First-principles data

Formula; System; Theory; Remark; Interatomic Al-F distance in the activated complex (bond made by the reaction) [Å]; Interatomic F-H distance in the activated complex (bond made by the reaction) [Å]; Interatomic O-H distance in the activated complex (bond made by the reaction) [Å]; F–H distance at the saddle point, shorter of two bonds broken by the reaction [Å]; r‡(F-H), longer of two cleaved bonds [Å]; O–Al distance at the saddle point, shorter of two bonds broken by the reaction [Å]
α-Al2O3(0001) hydroxylated to a bridging OH coverage of 15.3 nm⁻²; etch step *Al + *OH + HF(g) + HF(g) → *Al-F + HF(g) + H2O(g) (HF turning OH into H2O, with a second HF as the proton's relay), lateral cell area of 1.37 nm²; r2SCAN+rVV10; the saddle covers only a later part of the step; 1.93; 1.07; 0.99; 1.24; 1.58; 1.92